Calculated properties

rev-vdW-DF2 predicts that the reaction Ti(N(CH3)2)3(Cp)* → Ti(N(CH3)2)2(Cp)* + N(CH3)2* on Si-terminated C54-TiSi2(111) precovered with 8.8 Cl per nm² (1.82 nm² cell) (remark: the surface itself rearranges; counts from the reactant's rearranged layer; the top may be too high, as its layer is in a higher form than the reactant's; may include a further rebuilding of the surface) has a Ti-N distance in the transition state (breaking bond) of 2.96 Å, a magnitude of the transition state's imaginary frequency (rigid slab) of 68 cm-1, a net Bader charge on the adsorbate in the transition state of 0.09 e and a zero-point correction to the forward barrier of 0.08 eV.